Computed values

[PBEsol ΔSCF on r2SCAN geometries] indium phosphide, rhenium dopant on an indium site, charge 0, atom: In with 4 P at 2.56 to 2.61 Å, 4.1 Å from the defect (remark: such values missed their lab check, which had only other elements; one k-point can split like atoms by about 0.3 eV): In 3d XPS chemical shift relative to the defect-free host = -0.14 eV
[LAK ΔSCF on r2SCAN geometries] amorphous 3:2:1 indium-gallium-zinc oxide, In atom (neighbours O at 2.05, 2.08, 2.09, 2.13 and 2.61 Å; nearest metal Ga at 3.18 Å; 2.47 Å from the defect) at an O vacancy (charge +2; the missing O was bonded to 2 In, 1 Ga and 1 Zn; nearest metals In at 2.5 Å, Zn at 2.5 Å, In at 2.6 Å, Ga at 3.1 Å and Ga at 3.1 Å) (remark: not checked against measurements; a learned potential made the glass; without the cell's charged background, about 0.2 eV higher per unit of positive charge): In 3d BE shift vs. mean In BE of the defect-free film = 0.26 eV
[r2SCAN ΔSCF] amorphous 2:3:1 indium-gallium-zinc oxide, In atom (neighbours O at 2.08, 2.10 and 2.11 Å; H at 1.77 and 2.19 Å; nearest metal Ga at 3.19 Å; 1.77 Å from the defect) at an O vacancy holding two H (charge 0; as two H on metals; the missing O was bonded to 1 In and 2 Ga; nearest metals In at 1.9 Å, Ga at 2.0 Å, Ga at 2.5 Å, Ga at 3.2 Å and Ga at 3.6 Å) (remark: not checked against measurements; a learned potential made the glass; includes a lasting rearrangement of the glass): In 3d BE shift vs. mean In BE of the defect-free film = 0.07 eV
[LAK ΔSCF on r2SCAN geometries] amorphous In-Ga-Zn oxide (In:Ga:Zn = 5:1:6), In atom (with a share of the trapped electrons; neighbours O at 2.08, 2.16 and 2.55 Å; nearest metal Zn at 2.50 Å; 3.32 Å from the defect) at an O vacancy holding one H (charge -1; as H on metal; the missing O was bonded to 3 In and 1 Zn; nearest metals Zn at 1.7 Å, In at 1.9 Å, In at 2.7 Å, Zn at 3.1 Å and In at 3.2 Å) (remark: not checked against measurements; a learned potential made the glass; metals trap two of the electrons, and in HSE06 such forms are almost never as stable as charge +1; without the cell's charged background, about 0.2 eV higher per unit of positive charge): In 3d BE shift vs. mean In BE of the defect-free film = -0.01 eV
[LAK ΔSCF on r2SCAN geometries] indium zinc oxide (amorphous, 1 In per 2 Zn), In atom (neighbours O at 2.09, 2.17, 2.17, 2.20 and 2.22 Å; nearest metal Zn at 2.93 Å), defect-free, quenched sample 7 (remark: not checked against measurements; a learned potential made the glass): In 3d BE shift vs. mean In BE of the defect-free film = 0.41 eV
[r2SCAN ΔSCF] amorphous In-Ga-Zn oxide (In:Ga:Zn = 10:1:1), In atom (neighbours O at 2.12, 2.13, 2.19, 2.28 and 2.35 Å; H at 1.90 Å; nearest metal In at 3.30 Å; 1.9 Å from the defect) at an O vacancy with one H 2.1 Å away (charge -1; as H on metal; the missing O was bonded to 3 In and 1 Zn; the metals nearest to the vacant site are In at 1.6 Å, In at 1.8 Å, Zn at 2.4 Å, In at 2.8 Å and In at 3.5 Å) (remark: not checked against measurements; a learned potential made the glass; it may ionize in a larger cell; metals trap two of the electrons, and in HSE06 such forms are almost never as stable as charge +1; without the cell's charged background, about 0.2 eV higher per unit of positive charge): In 3d BE shift vs. mean In BE of the defect-free film = -0.38 eV
[HSE06 ΔSCF on r2SCAN geometries] indium gallium oxide (amorphous, 1 In per 2 Ga), In atom (neighbours O at 2.05, 2.11, 2.17, 2.17 and 2.24 Å; nearest metal Ga at 3.13 Å), defect-free, quenched sample 6 (remark: not checked against measurements; a learned potential made the glass): In 3d BE shift vs. mean In BE of the defect-free film = 0.22 eV
[LAK ΔSCF on r2SCAN geometries] amorphous 2:1:3 indium-gallium-zinc oxide, In atom (neighbours O at 2.18, 2.20, 2.21, 2.23 and 2.33 Å; H at 1.89 Å; nearest metal Zn at 2.99 Å; 1.89 Å from the defect) at an O vacancy holding one H (charge +1; as H on metal; the missing O was bonded to 3 In; nearest metals In at 2.1 Å, In at 2.2 Å, In at 2.6 Å, Ga at 2.7 Å and Ga at 3.2 Å) (remark: not checked against measurements; a learned potential made the glass; without the cell's charged background, about 0.2 eV higher per unit of positive charge): In 3d BE shift vs. mean In BE of the defect-free film = 0.29 eV
[HSE06 ΔSCF on r2SCAN geometries] indium zinc oxide (amorphous, 5 In per 1 Zn), In atom (neighbours O at 2.05, 2.05, 2.06 and 2.18 Å; nearest metal In at 3.16 Å; 2.43 Å from the defect) at an O vacancy (charge +2; the missing O was bonded to 4 In; nearest metals In at 2.4 Å, In at 2.4 Å, In at 2.5 Å, In at 2.6 Å and Zn at 3.7 Å) (remark: not checked against measurements; a learned potential made the glass; without the cell's charged background, about 0.2 eV higher per unit of positive charge): In 3d BE shift vs. mean In BE of the defect-free film = 0.82 eV
[r2SCAN ΔSCF] a-InGaZnO4 at a low density of 5.53 g/cm³, metal atom (of those within 4 Å) whose 1s level changes most at interstitial H (charge +1) (remark: not checked against measurements; a learned potential made the glass; without the cell's charged background, about 0.2 eV higher per unit of positive charge; some sites include a lasting rearrangement of the glass): In 3d XPS binding-energy shift from the element's average in the defect-free film (lowest of 12 sites occupied by In) = -0.28 eV, highest In 3d core-level shift among 12 In sites, relative to the mean In 3d binding energy of the defect-free film = 0.70 eV, mean In 3d binding energy of the 8 sites bound to 5 O minus that of all In atoms in the defect-free film = 0.39 eV
[HSE06 ΔSCF on r2SCAN geometries] amorphous In-Ga-Zn oxide (In:Ga:Zn = 3:1:1), nearest metal to an H on metal at an O vacancy holding two H (charge 0) (remark: not checked against measurements; a learned potential made the glass; some sites aren't minima in HSE06): ΔE_B(In 3d) relative to the In average in the defect-free film (mean of 6 sites where the atom is In) = 0.10 eV, In 3d XPS binding-energy shift from the element's average in the defect-free film (lowest of 6 sites occupied by In) = -0.54 eV, highest In 3d core-level shift among 6 In sites, relative to the mean In 3d binding energy of the defect-free film = 0.51 eV, 1-standard-deviation spread of the In 3d XPS chemical shift over the 6 sites at which that atom is indium = 0.40 eV
[HSE06 ΔSCF on r2SCAN geometries] amorphous 2:1:1 indium-gallium-zinc oxide, In atom (neighbours O at 2.14, 2.15, 2.26 and 2.32 Å; H at 1.73 Å; nearest metal Zn at 3.08 Å; 1.73 Å from the defect) at an O vacancy with one H 2.9 Å away (charge -1; as H on metal; the missing O was bonded to 2 In, 1 Ga and 1 Zn; the metals nearest to the vacant site are Ga at 1.6 Å, In at 1.9 Å, Zn at 2.3 Å, In at 2.3 Å and Zn at 3.0 Å) (remark: not checked against measurements; a learned potential made the glass; it may ionize in a larger cell; metals trap two of the electrons, and in HSE06 such forms are almost never as stable as charge +1; without the cell's charged background, about 0.2 eV higher per unit of positive charge): In 3d BE shift vs. mean In BE of the defect-free film = -0.22 eV